Simulation summary

## monoclinic Hg2 Te3 Zn1 (space group No. 9)
r2SCANh results
volume: 33 Å3/atom

## ZnInAlTe4 (space group I-4)
HSE06+D3 results
volume: 31 Å3/atom

## triclinic Sn15CH64 (space group No. 1)
rev-vdW-DF2 results
volume: 16 Å3/atom

## TbFeSi (space group P4/nmm)
r²SCAN results
volume: 18 Å3/atom